Within hybrid DFT (HSE06), a (112̄0) slab of TlCaSbCl₆ [P312, no. 149] (thickness t = 10.5 Å) is found to have an E_vac − E_CBM of 3.28 eV.

A neutral Au vacancy (V_Au) in Au₄Pd₂Ba [I4/mmm, no. 139] (28-atom simulation cell) was studied in DFT (PBEsol), where its electronic density of states near the Fermi level (within about 0.4 eV) equals 0.424 states/eV per atom.